DFT results

Calculations on PbH4 in C2/c (at 8 GPa) with r2SCAN+rVV10 yield a D(E) averaged from about 0.2 eV below to about 0.2 eV above E_F of 0.055 states/eV per atom.

Calculations on NbS2 in R-3m, no. 166 with DFT-LDA yield a D(E) averaged from about 0.2 eV below to about 0.2 eV above E_F of 0.546 states/eV per atom and a mean Fermi speed of 4.729 10⁵ m/s.

Calculations on Zr2TiZn in P42/mmc with WC yield a D(E) averaged from about 0.2 eV below to about 0.2 eV above E_F of 1.020 states/eV per atom.

With DFT-LDA, we obtain for Hf3RuIn2 in P4/mmm a D(E) averaged from about 0.2 eV below to about 0.2 eV above E_F of 0.668 states/eV per atom.

Calculations on TiZrPbSe6 in R3, no. 146 with r2SCAN+rVV10 yield a D(E) averaged from about 0.2 eV below to about 0.2 eV above E_F of 0.637 states/eV per atom.

With HISS, we obtain for CuZrSe2 in P-3m1, no. 164 (fixed LiZrSe2 cell) a D(E) averaged from about 0.2 eV below to about 0.2 eV above E_F of 0.323 states/eV per atom and a mean Fermi speed of 6.402 10⁵ m/s.

Calculations on Ti6PtPd in Pm-3 with DFT-LDA yield a D(E) averaged from about 0.2 eV below to about 0.2 eV above E_F of 1.261 states/eV per atom.

With HSE, we obtain for WSi2C3 in Imm2, no. 44 (uniaxially strained by +1.5% along [001]) a D(E) averaged from about 0.2 eV below to about 0.2 eV above E_F of 0.219 states/eV per atom, a strain energy per atom of 2.056 meV atom⁻¹ and a uniaxial normal stress (compression negative) of 3.948 GPa.

Calculations on YScCdAg in F-43m, no. 216 with DFT-LDA yield a D(E) averaged from about 0.2 eV below to about 0.2 eV above E_F of 1.034 states/eV per atom and a mean Fermi speed of 3.190 10⁵ m/s.

With DFT-LDA, we obtain for IrPt4 in I4/m a D(E) averaged from about 0.2 eV below to about 0.2 eV above E_F of 1.513 states/eV per atom.

With WC, we obtain for L21 VNi2Ga a D(E) averaged from about 0.2 eV below to about 0.2 eV above E_F of 0.901 states/eV per atom and a mean Fermi speed of 2.290 10⁵ m/s.

With GGA-PBEsol, we obtain for MoRh2 in Immm, no. 71 a D(E) averaged from about 0.2 eV below to about 0.2 eV above E_F of 1.070 states/eV per atom, a mean Fermi speed of 3.871 10⁵ m/s, a G_H of 138.6 GPa, a VRH-averaged elastic modulus E of 359.8 GPa, a Poisson's ratio (Voigt–Reuss–Hill average) of 0.298 and a polycrystalline longitudinal elastic wave velocity v_l of 6.362 km/s.

With SCAN+rVV10, we obtain for Sn3Pb3Si2 in P3m1, no. 156 a D(E) averaged from about 0.2 eV below to about 0.2 eV above E_F of 0.205 states/eV per atom.

Calculations on Zr2S in P63/mmc (+1.5% uniaxial strain along [0001], other dimensions held) with WC yield a D(E) averaged from about 0.2 eV below to about 0.2 eV above E_F of 0.500 states/eV per atom.

Calculations on ZrHf2Mo in P4/mmm with GGA-PBEsol yield a D(E) averaged from about 0.2 eV below to about 0.2 eV above E_F of 1.470 states/eV per atom, a mean Fermi speed of 3.567 10⁵ m/s, a G_H of 37.81 GPa, a VRH-averaged elastic modulus E of 102.8 GPa, an elastic stiffness coefficient c11 of 203.3 GPa and an elastic stiffness coefficient c12 of 87.76 GPa.

Calculations on HfMo in Fd-3m, no. 227 with GGA-PBEsol yield a D(E) averaged from about 0.2 eV below to about 0.2 eV above E_F of 1.207 states/eV per atom and a mean Fermi speed of 5.198 10⁵ m/s.